Simulation summary

compound, symmetry, case, functional, remark, result
an extra Pd atom in amorphous Ta75Si25, -, "relaxed from the largest voids, mean over sites", RPBE on r²SCAN geometries, not checked against measurements; a learned potential made the glass, solution energy (against bulk Pd) 0.57 eV
H-terminated Si0.5Ge0.5(100)-(2×1) with one H per dimer atom, -, "etch step (*Ge)(*Si)Ge(OH)2 + H2O(g) → (*Ge)Ge(OH)3 + *SiH (H2O breaking the Ge-Si back bond; once the site has reacted with 1 H2O), at the Ge coordinated before reaction to two O (1.79, 1.80 Å), one Si (2.40 Å) and one Ge (2.44 Å), the 2.40 Å bond breaking, 1.22 nm² cell", transition-state theory on rev-vdW-DF2//r²SCAN+rVV10, r2SCAN+rVV10 missed its lab check on barriers; one random arrangement of the alloy, "log10 of the rate of crossing the barrier in s⁻¹ (from the gas at 1 Torr, per free site, 25 °C) -18.0; log10 of the rate of crossing the barrier in s⁻¹ (from the gas at 1 Torr, per free site, 250 °C) -9.5; log10 of the rate of crossing the barrier in s⁻¹ (from the gas at 1 Torr, per free site, 600 °C) -4.8; log10 of the rate constant of crossing the barrier in s⁻¹ (from the adsorbed state, 25 °C) -14.6; log10 of the rate constant of crossing the barrier in s⁻¹ (from the adsorbed state, 250 °C) -3.2; log10 of the rate constant of crossing the barrier in s⁻¹ (from the adsorbed state, 600 °C) 2.9"
glassy Si2N2O, -, "reaction Si-O + H2S → Si-SH + H-O of one molecule with one Si-O bond, at one 1.63 Å bond selected for low transition-state and product energies, attacked Si coordinated by 3 O and 1 N, leaving O by 2 Si, Si–O–Si angle 120°", r²SCAN+rVV10, this method missed its lab check on reaction energies; a learned potential made the glass; the attacked bond doesn't fully break, "free energy of reaction (each gas at 1 bar, 25 °C) 0.62 eV; free energy of reaction (each gas at 1 bar, 400 °C) 1.27 eV; free energy of reaction (each gas at 1 bar, 900 °C) 2.11 eV"
gas-phase abstraction SiH(N(CH3)2)3 + F → SiH(N(CH2)(CH3))(N(CH3)2)2 + HF, -, -, ωB97X-D3(BJ), -, C-H distance (reacting bond in the first reactant) 1.10 Å; C-H Mayer bond order (reacting bond in the first reactant) 0.95; Hirshfeld charge on the C at the reaction site in the first reactant -0.06 e
(0001) surface of β-Si3N4 terminated by NH2 (6.0 nm⁻²) and NH (6.0 nm⁻²), -, "etch step (*N)2(*NH)Si(OH) + HCl(g) → (*N)2SiCl(OH)···*NH2 (HCl adding across the Si-N back bond (to *NH)), simulation cell of 1.50 nm²", HSE06-D3(BJ)//r²SCAN+rVV10 with a CCSD(T) cluster correction, not checked against measurements; a proton is already shared or passed in the adsorbed state, adsorption energy before reaction (negative if bound) -0.82 eV
polar orthorhombic (Pca21) Hf0.25Zr0.75O2 with Si on 6.25% of the cation sites, -, "stress-free, one quasi-random Zr23Hf7Si2O64 cell, single domain, axis 1 the long one and 3 along the polarization as counted from fluorite", r²SCAN+rVV10, not checked against measurements; a more distorted form of the stress-free polar phase is lower, elastic constant C11 301 GPa; elastic constant C22 384 GPa; elastic constant C33 377 GPa; elastic constant C23 139 GPa; elastic constant C13 92 GPa; elastic constant C12 127 GPa
surface-hydroxylated m-HfO2(-111) (2.3 OH_t and 2.3 OH_br per nm²), -, "O atom (in C4H13N2OSn; bonded to H and Sn, and to Hf of the surface) of the adsorbed product of the step O-Sn(NMe2)3* + H2O → O-Sn(NMe2)2(OH)* + HNMe2 (earlier: Sn(NMe2)4 binds at O-H and loses NMe2 as HNMe2), adsorbed at an areal density of 0.76/nm²", r²SCAN ΔSCF on r²SCAN+rVV10 geometries, not checked against measurements; the product may have lower forms, core-level O 1s binding-energy shift (relative to O bonded to 2 H in gaseous H2O) -2.48 eV; initial-state part of the O 1s shift (relative to O bonded to 2 H in gaseous H2O) 0.84 eV; final-state (screening) part of the O 1s shift (relative to O bonded to 2 H in gaseous H2O) -3.32 eV
polar orthorhombic HfO2 (space group 29) with cation-site Gd at 12.5% and compensating O vacancies on 3.12% of the O sublattice, -, "(001) film, 0% biaxial strain, one Hf28Gd4O62 SQS, lowest-barrier unconstrained switching path found, 32 f.u.", r²SCAN+rVV10, the saddle is unconfirmed; 4f levels left out, volume per cation site (at the transition state) 34.01 Å³; calculated band gap (at the transition state) 4.44 eV
amorphous oxide of Ga and Zn in the atomic ratio 2:1, -, "O atom (neighbours Ga at 1.86 Å (which has 4 O), Ga at 1.88 Å (4 O), Zn at 1.95 Å (4 O); 2.94 Å from the defect) at an O vacancy (charge +2; the missing O was bonded to 2 Ga and 1 Zn; nearest metals Ga at 2.3 Å, Ga at 2.5 Å, Ga at 2.6 Å, Zn at 3.1 Å and Ga at 3.4 Å)", r²SCAN with half a core hole, such values missed their lab check; a learned potential made the glass, shift of the onset of the O K-edge absorption (relative to the same atom without the defect) -0.01 eV; shift of the centroid of the O K-edge absorption (relative to the same atom without the defect) 0.22 eV
Si, -, "complex formed by substitutional Pt and substitutional Ge, net magnetization 0 μB (q = 0), 1 μB (q = -1)", HISS, the spin is unsure; the pair isn't bound at some charges, mass-weighted displacement ΔQ between the charge states (0/-1) 3.12 amu^½ Å; largest displacement of an atom between the charge states (0/-1) 0.19 Å
gaseous SbMe2, -, name: dimethylantimony, binary-encounter-Bethe (BEB) theory on G0W0 levels//ωB97X-D3(BJ), not checked against measurements, "electron-impact ionization rate coefficient (Maxwellian electrons, kT = 2 eV) 8.1e-16 m³/s; electron-impact ionization rate coefficient (Maxwellian electrons, kT = 3 eV) 4.7e-15 m³/s; electron-impact ionization rate coefficient (Maxwellian electrons, kT = 5 eV) 2.4e-14 m³/s; electron-impact ionization rate coefficient (Maxwellian electrons, kT = 10 eV) 1e-13 m³/s"
cubic Ni3Si, Pm-3m, "Fe diffusion by exchange with a vacancy, substitutional on the Ni site, paired with a Ni vacancy, chemical potentials limited by the elemental phases or spontaneous vacancy formation, competing compounds neglected", optB86b-vdW on r²SCAN geometries, the same calculation in r2SCAN missed its lab check; an upper bound; diffusion in real samples may be far faster, activation energy of diffusion with equilibrium vacancies (Ni-rich) 2.53 eV; activation energy of diffusion with equilibrium vacancies (Si-rich) 1.93 eV